DFT results

Crystal; Symmetry; Case; Theory; Remark; Result
Co1 Mn2 O6; -; Tc(Mn) defect in a sheet, substitution level 1/8; r2SCAN+rVV10; -; "net spin moment of the cell 25.93 μB; largest spin moment on one atom 2.676 μB"
In1 Na5 S4; No. 11; Zn(In) defect, substitution level 1/4; r²SCAN; -; "net spin moment of the cell 1 μB; largest spin moment on one atom 0.269 μB"
aluminum niobate (AlNbO4); No. 109; Cd(Al) defect, substitution level 1/6; GGA-PBEsol; doubtful: the moment doesn't fit the electron count, so bands are partly filled on this k-mesh; "net spin moment of the cell 0.726 μB; largest spin moment on one atom 0.196 μB"
F7 Ni1 Rb3; No. 127; S(F) defect (6-fold site), substitution level 1/28; MS0; -; net spin moment of the cell 1 μB